First-principles data

## Bi14PdBr16 (space group No. 2)
r²SCAN shifted to the HSE06 gap+SOC results
n(589 nm) at 41° from the a axis: 3.23
refractive index n for 589 nm light polarised at 30° to the c axis: 3.59
n(589 nm) at 49° from the a axis: 3.73

## BaCa2MgAg4 (space group No. 166)
DFT-r2SCAN results
CIELAB lightness L*: 90
a*: -6
CIELAB yellow-blue coordinate b*: 1
C*_ab: 6

## CsFe2GeI8 (space group No. 1)
r²SCAN+U+rVV10 results
calculated E_g: 1.0 eV

## Na3LaPa2Te6 (space group No. 12)
r²SCAN+rVV10 results
atomic volume: 32 A^3/atom

## SrSnO3 (space group C2/c)
r²SCAN shifted to the HSE06 gap results
photon energy at which the direct absorption coefficient reaches 1 μm⁻¹: 4.24 eV
calculated blueshift of the absorption onset from the bandgap: 0.23 eV
photon energy at which the direct absorption coefficient reaches 10 μm⁻¹: 5.26 eV
direct-transition absorption coefficient α(589 nm): 0.00 per μm
limiting efficiency of a 0.5-micrometre-thick solar cell based on the direct absorption spectrum: 0.0 %

## LaY3Pt2 (space group Pmc21)
DFT-r2SCAN results
second-order elastic constant C44: 10.1 GPa
second-order elastic constant C55: 25.4 GPa
second-order elastic constant C66: 28.0 GPa

## Cu2NiF5 (space group No. 63)
DFT-HSE06 results
largest unsigned sphere-projected magnetic moment among nickel sites: 1.74 μ_B
largest unsigned sphere-projected magnetic moment among copper sites: 0.43 μ_B

## TiCoNiGa (space group No. 216)
DFT-HSE06 results
calculated E_g: 0.0 eV

## RbTlO (space group C2/m)
r²SCAN+rVV10 results
E_above_hull: 0.0 meV/atom
E_coh: 3.12 eV/atom
theoretical density: 6.82 g/cm^3
spin-orbit-corrected formation energy per atom: -1.089 eV/atom

## HfTcFeSb (space group No. 216)
DFT-r2SCAN results
occupation n_5d per Hf atom: 3.2
band center ε_5d − E_VBM of occupied Hf states: -3.02 eV
occupation n_4d per Tc atom: 6.5
band center ε_4d − E_VBM of occupied Tc states: -2.37 eV
occupation n_3d per Fe atom: 7.1
band center ε_3d − E_VBM of occupied Fe states: -1.70 eV

## Li3Pu3SnS8 (space group No. 166)
DFT-r2SCAN results
ħω_p: 0.74 eV
root mean square (RMS) electron velocity on the Fermi surface: 1.38 ×10⁵ m/s
interconnect figure of merit ρλ: 245 ×10⁻¹⁶ Ω m²
plasma frequency along the direction where it is lowest: 0.37 eV
plasma frequency along the direction where it is highest: 0.87 eV
product of resistivity and electron mean free path along the most favourable axis: 184 ×10⁻¹⁶ Ω m²

## La2MnIr4Ga3 (space group No. 115)
DFT-r2SCAN results
D(E_F): 0.36 per eV per atom

## RbK2Cu2Cl6 (space group No. 12)
r²SCAN+U+rVV10 results
average volume of rubidium atoms by Bader partitioning: 28.1 Å3
average volume of potassium atoms by Bader partitioning: 20.8 Å3
average volume of copper atoms by Bader partitioning: 14.7 Å3
average volume of chlorine atoms by Bader partitioning: 33.2 Å3

## Ti2Te (space group No. 139)
DFT-HSE06 results
calculated E_g: 0.0 eV

## La3MgAlSe7 (space group No. 173)
r²SCAN+rVV10 results
calculated E_g: 2.4 eV

## ScHfIr (space group Pnma)
DFT-r2SCAN results
second-order elastic constant C44: 40.6 GPa
second-order elastic constant C55: 28.5 GPa
second-order elastic constant C66: 44.3 GPa